First-principles data

WC run on In2LuO6Sc in P-3m1 (remark: doubtful) finished: hole mass (harmonic mean over directions) = 1.186 m_e
PBE run on cubic O3SrV in Pm-3m, spins ferromagnetic (remark: doubtful) finished: net magnetic moment = 0.07 μB/atom
HSE06@PBE run on GeO6Si2 in C222, at 5 GPa finished: calculated smallest direct gap = 6.861 eV
MACE-MPA-0+D3(BJ) (machine-learned potential) run on Bi2SeTe in P3m1 finished: lowest optical phonon at the zone centre (negative if imaginary) = 20.64 cm⁻¹